We ran MACE-MPA-0 (machine-learned potential) on GaIn5NAs5 [Cm] and found that its Debye temperature from elastic constants is 229.2 K. We ran SevenNet-0 (machine-learned potential) on YBi2 [Cmce] and found that its Debye temperature from elastic constants is 127.7 K. We ran DFT (PBEsol) on NbW2Mo [P4mm] and found that its Debye temperature from elastic constants is 384.9 K. When ordered Hf0.75Ti0.25Se2 [Pmm2] is calculated with DFT (PBE), the Debye temperature from elastic constants is 130.5 K. We ran DFT (PBEsol) on intermetallic PdZn3 [P-6m2] and found that its Debye temperature from elastic constants is 288.7 K. When lead metastannate [Cmcm] (using the PbGeO3 cell parameters) is calculated with r2SCAN+rVV10, the Debye temperature from elastic constants is 397.4 K. When intermetallic NbCu [P4/mmm] is calculated with DFT (r2SCAN), the Debye temperature from elastic constants is 340.1 K. We ran DFT (PBEsol) on ordered GaP0.25As0.75 [Amm2] (using the Al4PAs3 cell parameters) and found that its Debye temperature from elastic constants is 352.6 K. We ran DFT (PBE) on α-iron and found that its Debye temperature from elastic constants is 476.8 K. Experiment gives it a Debye temperature of 460 K (α, calorimetric, specific heat). When WNb3 [P4/mmm] (on the lattice of WMo3) is calculated with DFT (PBE), the Debye temperature from elastic constants is 301.6 K. We ran DFT (PBE) on intermetallic NbCo2Al [P4/mmm] and found that its Debye temperature from elastic constants is 489.8 K. When ordered Mg0.5Cd0.5Se0.75Te0.25 [P3m1] is calculated with DFT (PBEsol), the Debye temperature from elastic constants is 189.3 K. When Cd2SnZnO4 [Amm2] is calculated with PBE+D3(BJ), the Debye temperature from elastic constants is 248.7 K. When ordered CsCl0.5I0.5 [R-3m] is calculated with DFT-LDA, the Debye temperature from elastic constants is 118.3 K. When In3As2Sb [Pm] is calculated with MACE-MPA-0+D3(BJ) (machine-learned potential), the Debye temperature from elastic constants is 190.4 K. We ran DFT (PBE) on HgO [R3m] and found that its Debye temperature from elastic constants is 93.80 K. When GaB4P5 [Cm] is calculated with PET-OMAD-S (machine-learned potential), the Debye temperature from elastic constants is 763.4 K. When AlBP2 [R3m] is calculated with optB88-vdW, the Debye temperature from elastic constants is 687.3 K. When tantalum molybdenum carbide (TaMoC2) [P4/mmm] is calculated with DFT (PBE), the Debye temperature from elastic constants is 605.2 K. When ZrSiC2 [P6_3mc] is calculated with DFT (PBE), the Debye temperature from elastic constants is 461.7 K. When Zr2CN [P4/mmm] is calculated with DFT (PBE), the Debye temperature from elastic constants is 709.8 K. When NaCl-type aluminium phosphide is calculated with GFN1-xTB (tight binding), the Debye temperature from elastic constants is 486.0 K. Experimentally, AlP (F-43m) has a Debye temperature of 687 K (300 K). We ran DFT (PBEsol) on Ti2N2O [Cmc21] and found that its Debye temperature from elastic constants is 415.3 K. We ran DFT (PBEsol) on zirconium tungsten carbide (ZrWC2) [P-6m2] and found that its Debye temperature from elastic constants is 519.4 K. We ran PBE+D3(BJ) on magnesium tin oxide (MgSnO2) [Pm] and found that its Debye temperature from elastic constants is 278.2 K. When In3GaSb3As [Amm2] is calculated with PET-OMAD-S (machine-learned potential), the Debye temperature from elastic constants is 203.5 K. We ran DFT (r2SCAN) on niobium molybdenum carbide (NbMoC2) [P4/mmm] and found that its Debye temperature from elastic constants is 732.1 K. We ran DFT (PBE) on aluminum scandium indium nitride (AlScInN3) [P3m1] and found that its Debye temperature from elastic constants is 665.1 K. We ran PET-OMat-S (machine-learned potential) on lithium iron sulfide (LiFeS2) [C2/m] (remark: not the ground state) and found that its Debye temperature from elastic constants is 409.6 K. We ran DFT (r2SCAN) on ordered Sc0.75In0.25N [R-3m] and found that its Debye temperature from elastic constants is 734.3 K. We ran DFT (PBEsol) on antiperovskite Mn3PdN [Pm-3m] (remark: not the ground state; doubtful) and found that its Debye temperature from elastic constants is 362.8 K. We ran GFN1-xTB (tight binding) on Ge2Si [P3m1] and found that its Debye temperature from elastic constants is 347.4 K.